Calculated properties

According to DFT-r2SCAN, Hf4ZrS6Se4 (No. 156) (remark: doubtful: it includes the strain energy of another functional's geometry) has an E_f of -1.72 eV atom⁻¹. At the MACE-MPA-0 (machine-learned potential) level, TiMnFe2 (No. 123) shows an E_f of -0.14 eV atom⁻¹. At the PBEsol+D3 level, InAlPAs (No. 109) shows an E_f of -0.16 eV atom⁻¹. At the DFT-r2SCAN level, Hf2Nb3N4 (No. 164) shows an E_f of -1.48 eV atom⁻¹. At the DFT-r2SCAN level, Nb3WPt4Si4 (No. 6) shows an E_f of -0.72 eV atom⁻¹. According to RPA@PBEsol, NbB4 (No. 71) (remark: doubtful: it includes the strain energy of another functional's geometry) has an E_f of -0.09 eV atom⁻¹. According to DFT-PBEsol, CoNi2Hg (No. 123) has an E_f of 0.18 eV atom⁻¹. According to revTPSS, MgPb2Sn2Te5 (R3m) (remark: doubtful: it includes the strain energy of another functional's geometry) has an E_f of -0.45 eV atom⁻¹. According to DFT-HSE06, ScPt6Ga (No. 123) has an E_f of -0.91 eV atom⁻¹. According to DFT-PBEsol, Sr2BiTaO6 (No. 225) has an E_f of -2.52 eV atom⁻¹. According to DFT-r2SCAN, La3NiN3 (No. 123) has an E_f of -1.32 eV atom⁻¹. At the SevenNet-l3i5 (machine-learned potential) level, Rh8Fe (I4/mmm) shows an E_f of -0.01 eV atom⁻¹. At the DFT-HSE06 level, Be3Hg5S7Se (No. 156) (remark: doubtful: it includes the strain energy of another functional's geometry) shows an E_f of -0.41 eV atom⁻¹. According to AM05, Co5Ag3 (No. 25) (remark: doubtful: it includes the strain energy of another functional's geometry) has an E_f of 0.45 eV atom⁻¹. At the DFT (LDA) level, CoSnBiSb (No. 6) (remark: doubtful: it includes the strain energy of another functional's geometry) shows an E_f of 0.51 eV atom⁻¹. At the DFT-PBEsol level, V2Fe3Co (P63/mmc) shows an E_f of -0.11 eV atom⁻¹.